DFT results

r2SCAN+rVV10 run on ScTe (P63/mmc) finished: formation energy = -1.34 eV/atom